With r2SCAN, we obtain for MgYAlPb₂ (#156) a volume of 27.2 Å³/atom.
Calculations on MgGeBi2 (I-42d) with PET-OMat-S (machine-learned potential) yield a bulk modulus K of 34 GPa.
With PBEsol, we obtain for Pd₂AuSn₂ (#156) an E_form of -0.42 eV/atom.
With r2SCAN, we obtain for Mg₂HgZn₃O₆ (#156) an E_form of -1.77 eV/atom.
With PBEsol, we obtain for Pd6Au2Mg3Cd (I4mm) (remark: doubtful: the cell is unstable against strain in DFT) an elastic stiffness c11 of 223.6 GPa, an elastic stiffness c12 of 43.15 GPa, an elastic stiffness c13 of 120.4 GPa, an elastic stiffness c33 of 182.9 GPa and an elastic stiffness c44 of 67.61 GPa.
With SOGGA, we obtain for CdAlGaSe₃Te (#1) (+1.5% biaxial strain in the (100) plane) a calculated minimum direct band gap of 1.529 eV.
Calculations on Zn2PS4 (I-42m) with r2SCAN yield a DOS near EF (about ±0.2 eV) of 0.470 states/eV per atom.
With PBEsol, we obtain for Zr₂V₃Mn (#166) a bulk modulus K of 169 GPa.